Simulation summary

C6H22N4OS3Sn (space group #2) / r²SCAN+rVV10 / elastic constant (C44): 9.6 GPa / elastic constant (C55): 8.6 GPa / elastic constant (C66): 8.3 GPa / elastic constant (C14): -1.3 GPa / elastic constant (C15): 0.4 GPa / elastic constant (C16): 0.1 GPa
BaAg2GaSn (space group Imm2) / DFT-r2SCAN / elastic constant (C11): 82.1 GPa / elastic constant (C12): 20.7 GPa / elastic constant (C13): 50.7 GPa / elastic constant (C22): 94.8 GPa / elastic constant (C23): 43.2 GPa / elastic constant (C33): 78.7 GPa
La2MgZnS5 (space group Cmc21) / DFT-r2SCAN / elastic constant (C11): 153 GPa / elastic constant (C12): 48.0 GPa / elastic constant (C13): 50.4 GPa / elastic constant (C22): 121 GPa / elastic constant (C23): 50.8 GPa / elastic constant (C33): 119 GPa
KSb2 (space group #12) / r²SCAN+rVV10 / elastic constant (C11): 31.1 GPa / elastic constant (C12): 19.4 GPa / elastic constant (C13): 9.1 GPa / elastic constant (C22): 65.1 GPa / elastic constant (C23): 6.2 GPa / elastic constant (C33): 40.0 GPa
V7Al45 (space group C2/m) / DFT-r2SCAN / elastic constant (C11): 207 GPa / elastic constant (C12): 55.5 GPa / elastic constant (C13): 53.4 GPa / elastic constant (C22): 205 GPa / elastic constant (C23): 59.7 GPa / elastic constant (C33): 201 GPa
SeO2 (space group #135) / r²SCAN+rVV10 / elastic constant (C11): 39.6 GPa / elastic constant (C12): 25.2 GPa / elastic constant (C13): 6.6 GPa / elastic constant (C33): 152 GPa / elastic constant (C44): 9.8 GPa / elastic constant (C66): 9.3 GPa
SiTeSe (space group #12) / r²SCAN+rVV10 (remark: elastically unstable) / elastic constant (C44): 12.5 GPa / elastic constant (C55): 11.4 GPa / elastic constant (C66): -1.5 GPa / elastic constant (C15): -3.1 GPa / elastic constant (C25): 4.9 GPa / elastic constant (C35): -2.7 GPa
Mg10Si3O14(OH)4 (space group Pnnm) / DFT-r2SCAN / elastic constant (C11): 282 GPa / elastic constant (C12): 69.2 GPa / elastic constant (C13): 95.3 GPa / elastic constant (C22): 312 GPa / elastic constant (C23): 76.7 GPa / elastic constant (C33): 292 GPa
Ti2VGa (space group #40) / DFT-r2SCAN / elastic constant (C44): 77.4 GPa / elastic constant (C55): 58.6 GPa / elastic constant (C66): 66.9 GPa
LaPd5As (space group #123) / DFT-r2SCAN / elastic constant (C11): 171 GPa / elastic constant (C12): 121 GPa / elastic constant (C13): 99.3 GPa / elastic constant (C33): 183 GPa / elastic constant (C44): 28.9 GPa / elastic constant (C66): 40.3 GPa
Zr3CuAl3Si2 (space group #189) / DFT-r2SCAN / elastic constant (C11): 225 GPa / elastic constant (C12): 96.9 GPa / elastic constant (C13): 89.5 GPa / elastic constant (C33): 221 GPa / elastic constant (C44): 113 GPa
RhSiTe (space group P21/c) / DFT-r2SCAN / elastic constant (C11): 225 GPa / elastic constant (C12): 71.4 GPa / elastic constant (C13): 68.9 GPa / elastic constant (C22): 286 GPa / elastic constant (C23): 65.6 GPa / elastic constant (C33): 226 GPa